Computed values

When AgAl in P-3m1, no. 164 is calculated with PBE, the ΔEf is -0.02 eV/atom.
When Pb₃Cd₂Te₅ in C2/m, no. 12 is calculated with PBE, the ΔEf is -0.36 eV/atom.
When MoV₄Si₃ in I4/mcm, no. 140 is calculated with r²SCAN, the ΔEf is -0.55 eV/atom.
When Ni₃Ga₂Sn₂ in C2/m, no. 12 is calculated with PBE, the ΔEf is -0.27 eV/atom.
We ran WC on TaNbC₂ in C2/m, no. 12 (remark: doubtful: it includes the strain energy of another functional's geometry) and found that its ΔEf is -0.71 eV/atom.
We ran AM05 on a nanosheet of CdTiBr₅Cl and found that its ΔEf is -1.20 eV/atom.
When Cs₃KAg₂Bi₂ in Pm, no. 6 is calculated with SevenNet-0 (machine-learned potential) (remark: doubtful: it relaxed to a cell whose proportions differ from the given one's by over 8%), the ΔEf is -0.34 eV/atom.
When SiSb₂O₇ in P6₃/m, no. 176 is calculated with r²SCAN, the ΔEf is -1.68 eV/atom.